| formula | case | theory | remark | core-level N 1s binding-energy shift (relative to N bonded to 3 H in gaseous NH3, after adding the adsorbate-free surface's work function) [eV] | initial-state part of the N 1s shift (relative to N bonded to 3 H in gaseous NH3, after adding the adsorbate-free surface's work function) [eV] | final-state (screening) part of the N 1s shift (relative to N bonded to 3 H in gaseous NH3, after adding the adsorbate-free surface's work function) [eV] |
|---|---|---|---|---|---|---|
| clean (100) surface of copper | N atom (bonded to 2 H, and to 2 Cu of the surface) of intact adsorbed NH2, surface coverage 0.99 nm⁻² | r²SCAN ΔSCF on r²SCAN+rVV10 geometries | not checked against measurements | -3.38 | 0.99 | -4.37 |